(110) NaC surface in I4₁/acd, 9.6 Å film
functional: PBE+D4
computed min. direct gap: 3.433 eV